Simulation summary

compound; space group; method; bulk modulus [GPa]; experiment
La6AgAu3; Amm2; GGA-PBEsol; 49; -
gamma-H4NBr; P4/nmm; r2SCAN+D3(BJ); 18; H4NBr (solid, Pm-3m): bulk modulus 16.6 GPa (single crystal, 300 K, from single-crystal elastic constants, cubic)
CsCuCdS2; Cmme; PET-OMAD-S (machine-learned potential); 21; -
GaAl2B2N5; Imm2; PET-MAD-S 1.6 (machine-learned potential); 253; -